Computed values

Within detailed balance with unit sticking on r2SCAN+rVV10//rev-vdW-DF2, Al(acac)(CH3)2 adsorbed on Al/Cu-terminated η2-CuAl(001) (axes b < c < a) (acac: acetylacetonate) (remark: the same calculation in rev-vdW-DF2 missed its lab check on binding energies) is found to have a desorption rate constant at 200 °C, log10(k/s⁻¹) of -4.7, a desorption rate constant at 300 °C, log10(k/s⁻¹) of -0.3 and a desorption rate constant at 400 °C, log10(k/s⁻¹) of 2.7.
Within detailed balance with unit sticking on r2SCAN+rVV10//rev-vdW-DF2, Al(CH3)2F* on Al-terminated Ni2Al3(10-11) (remark: the same calculation in rev-vdW-DF2 missed its lab check on binding energies) is found to have a desorption rate constant at 200 °C, log10(k/s⁻¹) of -2.1, a desorption rate constant at 300 °C, log10(k/s⁻¹) of 1.2 and a desorption rate constant at 400 °C, log10(k/s⁻¹) of 3.5.
Co/Si-terminated CoSi2(110) with adsorbed SiH3CH3 was studied in detailed balance with unit sticking on r2SCAN+rVV10//rev-vdW-DF2 (remark: the same calculation in rev-vdW-DF2 missed its lab check on binding energies; some starts fell apart, so it may be short-lived), where its desorption rate constant at 200 °C, log10(k/s⁻¹) equals 11.2, its desorption rate constant at 300 °C, log10(k/s⁻¹) equals 11.7 and its desorption rate constant at 400 °C, log10(k/s⁻¹) equals 12.0.
Within detailed balance with unit sticking on rev-vdW-DF2, CH3N(CH3)CHCH2* on Al-terminated NiAl(100) (remark: this method missed its lab check on binding energies) is found to have a desorption rate constant at 200 °C, log10(k/s⁻¹) of -6.0, a desorption rate constant at 300 °C, log10(k/s⁻¹) of -1.6 and a desorption rate constant at 400 °C, log10(k/s⁻¹) of 1.4.
Within detailed balance with unit sticking on rev-vdW-DF2, CO on the (100) surface of rhodium (remark: this method missed its lab check on binding energies) is found to have a desorption rate constant at 200 °C, log10(k/s⁻¹) of -6.1, a desorption rate constant at 300 °C, log10(k/s⁻¹) of -2.3 and a desorption rate constant at 400 °C, log10(k/s⁻¹) of 0.3.
NO on the (100) surface of iridium was studied in detailed balance with unit sticking on RPBE//rev-vdW-DF2 (remark: the same calculation in rev-vdW-DF2 missed its lab check on binding energies), where its desorption rate constant at 200 °C, log10(k/s⁻¹) equals -4.0, its desorption rate constant at 300 °C, log10(k/s⁻¹) equals -0.5 and its desorption rate constant at 400 °C, log10(k/s⁻¹) equals 2.0.
Ru(tmm)(CO)3 adsorbed on Al/Ru-terminated RuAl(110) (tmm: trimethylenemethane) was studied in detailed balance with unit sticking on optB88-vdW//rev-vdW-DF2 (remark: the same calculation in rev-vdW-DF2 missed its lab check on binding energies; a pose with a barely broken bond is lower; some starts fell apart, so it may be short-lived), where its desorption rate constant at 200 °C, log10(k/s⁻¹) equals -11.7, its desorption rate constant at 300 °C, log10(k/s⁻¹) equals -6.3 and its desorption rate constant at 400 °C, log10(k/s⁻¹) equals -2.6.